Simulation summary

Calculations on TiRuO4 (Cmmm) (-1.5% biaxial strain in the (100) plane) with PBE yield a total magnetic moment per atom of 0.2 μB per atom. With PBE+U, we obtain for GdFe4Ga2 (Pnnm) a total magnetic moment per atom of 0.1 μB per atom. Calculations on Fe2CoPdB2 (Cm) with PBEsol yield a total magnetic moment per atom of 0.9 μB per atom. With LDA, we obtain for FeMn2Ni (P4/mmm) (in the unit cell of FePt2Ni) (remark: doubtful) a total magnetic moment per atom of 1.3 μB per atom. With HSE06, we obtain for Cs2AgTiF6 (Fm-3m) (in the unit cell of Rb2AgTiF6) a total magnetic moment per atom of 0.1 μB per atom. With PBE, we obtain for CeVO4 (I41/amd) (+1.6% biaxial strain in the (100) plane, other dimensions held) a total magnetic moment per atom of 0.2 μB per atom. Calculations on MnFeCo2 (Imm2) (ε_biax = +2.4% in the (001) plane) with PBEsol yield a total magnetic moment per atom of 2.2 μB per atom. With PBE, we obtain for FeCo2NiB4 (Pm) a total magnetic moment per atom of 0.0 μB per atom. With HSE06, we obtain for TiIrBr6 (C2) a total magnetic moment per atom of 0.1 μB per atom. Calculations on Fe5Au4Ag (Imma) with PBE yield a total magnetic moment per atom of 1.5 μB per atom. With WC, we obtain for Sb2TiAlO6 (Pmm2) a total magnetic moment per atom of 0.1 μB per atom. With PBEsol, we obtain for Pb2FeNbO6 (P4/mmm) (uniaxially strained by +1.6% along [001], zero transverse strain) a total magnetic moment per atom of 0.4 μB per atom. Calculations on ZrFe4Al8 (I4/mmm) (FM ordering) with PBEsol yield a total magnetic moment per atom of 0.4 μB per atom. With SCAN, we obtain for AuCo4Al5 (Cm) a total magnetic moment per atom of 0.4 μB per atom. Calculations on face-centered cubic nickel (-2.25% strain applied along the [110] axis) with RPBE yield a total magnetic moment per atom of 0.7 μB per atom. In the lab, unstrained Ni (Fm-3m) shows a saturation moment per atom of 0.62 μB (ground state). Calculations on Mn2FePd9 (P4/mmm) (on the lattice of Mn2FeNi9) with PBE yield a total magnetic moment per atom of 1.0 μB per atom.